First-principles data

| crystal | space group | system | theory | remark | result |
|---|---|---|---|---|---|
| LiGaCl4 | C2/m, no. 12 | -1.5% [010] uniaxial strain | PET-OMat-S+D3(BJ) (machine-learned potential) | - | energy difference ΔE with respect to the unstrained lattice 0.936 meV/atom; axial stress under uniaxial loading (tensile positive) -0.980 GPa |
| ScNb3 | P2/m, no. 10 | -3% [100] uniaxial strain | GGA-PBE | doubtful | energy difference ΔE with respect to the unstrained lattice 4.245 meV/atom |
| Sc3Al2N5 | C2/m | +1.5% biaxial strain in the (100) plane | PET-OMAD-S (machine-learned potential) | - | energy difference ΔE with respect to the unstrained lattice 6.464 meV/atom; ⟨σ∥⟩ (tension positive) 6.681 GPa |
| Y2Sc3N5 | C2/m, no. 12 | +3% [100] uniaxial strain | GGA-PBEsol | - | energy difference ΔE with respect to the unstrained lattice 11.36 meV/atom; axial stress under uniaxial loading (tensile positive) 10.06 GPa |